Compound & Symmetry & Case & Functional & Remark & Result \\
\hline
a-Al2O3 on a-SiO2 & - & Si atom (bonded to 4 O at 1.55 to 1.76 Å; 2.3 Å from the defect's centre; 0.2 Å into the amorphous Al2O3 from the interface) at an O vacancy with added H (charge +3; 1.9 Å into the amorphous Al2O3 from the interface) in a stack & PBEsol ΔSCF on HSE06 geometries & atoms' shifts narrowly missed their lab check; one small model of the interface; includes a wider rearrangement of the stack; atoms move off their sites; the passivant doesn't stay bonded at the defect; the frozen core made Si's shifts 12% too large in test molecules & Si 2p binding energy shift with respect to the same atom without the defect 2.19 eV; Si 2p ΔBE, initial-state part (with defect minus without, same atom) 2.20 eV; screening part of the defect-induced Si 2p core-level shift (same atom, with vs. without the defect) -0.01 eV \\
CH3CH2CH/RuAl(100) (Al-terminated) & - & - & r2SCAN+rVV10//rev-vdW-DF2 & the same calculation in rev-vdW-DF2 missed its lab check & formation energy w.r.t. CH4(g) + H2(g) 2.77 eV \\
zirconium silicate (ZrSiO4) & I41/amd & K at an interstitial site & DD-RSH-CAM & a lower state may be missing; the carriers may be the host's own; this method missed its lab check on levels & zero-phonon line energy E_ZPL for capture of a hole by the defect with charge 0 6.31 eV; relaxation energy for hole capture in charge state 0 0.82 eV; mean phonon energy ħω for hole capture at q = 0 92 meV; lower bound on the electron–phonon coupling strength (Huang–Rhys S) for hole capture at defect charge 0 8.9; classical activation energy for non-radiative capture of a hole by the defect with charge 0 9.24 eV; emission peak energy for radiative hole capture in charge state 0 5.49 eV \\
3C-SiC & F-43m & Ge on C's site, charge +2, 2 unpaired electrons, no free-carrier scattering, 1e20 defects/cm³ & r2SCAN + T-matrix and Boltzmann transport & this method missed its lab check on dopants that give free carriers; the defect's scattering is probably a little low; leaves out scattering by the defect's spin or reorientation; may not be converged in the phonon mesh; rough, as its electronic state depends on the k-points & lattice thermal conductivity reduction at 300 K 62 %; defect-induced thermal resistivity at 300 K 3.2 m K/kW \\
isolated slab with 8 metal-atom layers built from bulk Fm-3m HfO2 in the (110) orientation & - & after adsorption of 2 H2O per 36 Å² on each of the two surfaces & r2SCAN+rVV10 & not checked against measurements & energy of the parent bulk crystal relative to the bulk monoclinic (P21/c) phase 203.1 meV per cation \\
Te:ZrO2 in the antipolar Pbca phase, 3.12 cation% Te & - & relaxed lattice parameters and positions (zero stress), one Zr31TeO64 SQS, no configurational averaging & GGA-PBEsol & not checked against measurements & energy relative to the polar orthorhombic Pca2_1 phase -8.2 meV per formula unit \\
a free-standing (001) film of 6 cation layers cut from polar orthorhombic (Pca21) ZrO2 & - & polar axis c, at -3% biaxial strain, with 1 × (OH⁻ added on the positive face and H⁺ added on the negative face) per 25 Å² cell & r2SCAN on r2SCAN+rVV10 geometries & not checked against measurements & specific surface energy (mean of both faces, relative to the equally strained crystal and free H2O at 0 K) 1.22 J m-2; energy relative to the bulk monoclinic (P21/c) phase without strain and free H2O at 0 K 475.5 meV per cation; total energy of the uncleaved crystal at matching strain relative to that of undeformed monoclinic bulk (space group P21/c) 156.0 meV per cation \\
InGaZnO4 in the amorphous phase & - & Ga atom (neighbours O at 1.83, 1.83 and 1.85 Å; nearest metal Zn at 3.03 Å; 1.85 Å from the defect) with the most spin in its sphere at an O vacancy (charge +1; the missing O was bonded to 1 In, 1 Ga and 1 Zn; nearest metals Ga at 1.9 Å, Zn at 2.3 Å, In at 2.5 Å, Zn at 3.2 Å and In at 3.4 Å) & LAK on r2SCAN geometries & not checked against measurements; a learned potential made the glass; it may ionize in a larger cell; the isotropic part lacks core polarization; this form is never the stable one in HSE06 & ⁶⁹Ga Fermi-contact hyperfine constant 1941 MHz; ⁶⁹Ga hyperfine tensor principal component with the smallest absolute value 1874 MHz; intermediate-magnitude principal value of the ⁶⁹Ga hyperfine tensor 1875 MHz; principal ⁶⁹Ga hyperfine coupling constant of largest magnitude 2072 MHz \\
clean Si(001)-2×1 & - & band of the symmetric C-H stretch of CH3 bonded to Si (one mode per cell) at the reacting site after the step SiH3CH3(g) → SiH2CH3* + H* (at the two atoms of one dimer (bare Si and bare Ge)), 2.4 nm² cell & GGA-PBEsol & the product may have lower forms & d_avg of the bonds involved in the stretching mode 1.103 Å \\
fcc Ir & Fm-3m & He migration by the interstitial mechanism, path: the lowest for long-range travel & GGA-PBEsol & - & migration barrier 0.19 eV \\
Zn on Mo's site in free-standing monolayer 2H-MoSe2 & - & - & HSE & such sites, shapes and spins missed their lab check & atomic charge of Zn by Bader partitioning, total charge -1 0.88 e; d_NN(Zn–Se), q = -2 2.59 Å; atomic charge of Zn by Bader partitioning, total charge -2 0.89 e \\
clean W(110) & - & reaction Ru(acac)2(CO)2 → Ru(acac)(CO)2* + acac* (Ru(acac)2(CO)2 = bis(acetylacetonato)dicarbonylruthenium), A = 1.48 nm², P = 10 Pa & transition-state theory on r2SCAN+rVV10 & this method missed its lab check on sticking probabilities; crowded by its periodic images; the saddle covers only part of the step & log10 of the backward rate constant (s⁻¹) at 250 °C 12.4 \\
gas-phase dissociative electron attachment e⁻ + AlMe(NEt2) → AlMe + NEt2⁻ & - & - & B2GP-PLYP-D3(BJ)//ωB97X-D3(BJ) & not checked against measurements & thermochemical reaction threshold ΔE(0 K) 1.73 eV \\
amorphous In-Ga-Zn oxide (In:Ga:Zn = 2:3:1) & - & In atom (bonded to 6 O at 2.09 to 2.25 Å), defect-free, quenched sample 2 & HSE06 on r2SCAN geometries & such values missed their lab check, which had only other elements; a learned potential made the glass & C_Q(¹¹⁵In) 213 MHz \\
C impurity in the Σ7 (0001) twist GB of hcp Ru & - & solute coverage of one atom per 1.33 nm² & r²SCAN & only its sign was checked against measurements & free-surface minus interface segregation energy per solute atom (Rice-Wang, negative = embrittling), with the most stable site on either fracture surface -0.35 eV; W_sep(segregated) − W_sep(clean), solute at the lowest-energy site on either fracture surface -0.04 J m-2 \\
homogeneous gas reaction MoOCl3 + SiH2 → MoO(SiH2Cl)Cl2 (bond insertion) & - & - & CCSD(T)//ωB97X-D3(BJ) & the same calculation in ωB97M-V missed its lab check on transition metals' reaction enthalpies & enthalpy change of the reaction at 298 K -257.0 kJ mol⁻¹ \\